rev-vdW-DF2 on r2SCAN+rVV10 geometries predicts that the reaction Si-O + NH3 → Si-NH2 + H-O of one molecule with one Si-O bond in amorphous SiO2 of low density (mean over 3 typical bonds) (remark: barely checked against measurements; the glass is a bond-switching model; probably about 0.2 eV too low, to judge by coupled cluster on molecules; at some sites the starting state may be no true minimum; at some sites it includes the molecule's move from another atom, where it may react more easily) has an activation barrier (from the molecule's lowest state beside the bond) of 1.99 eV.